[RPBE ΔSCF on r2SCAN+rVV10 geometries] TiN(111), with a full layer of O in the places of the next N, and H on one O in three, N atom (in C6H16N, which has no bond to the surface; bonded to H and 3 C; donating an H bond to O) of reacted NEt3 (turned into C6H16N (with H from the slab, with no bond to the surface)), coverage 1.08 per nm² (remark: its lab check passed, but had no case like this; an idealized termination; other products may be lower; the hole is probably overscreened in this small cell; a charge-transfer final state, so the main line may lie higher): E_B(N 1s) (E_F = 0, calibrated to one experimental line) = 402.65 eV, ΔBE(N 1s) vs. the substrate peak = 5.43 eV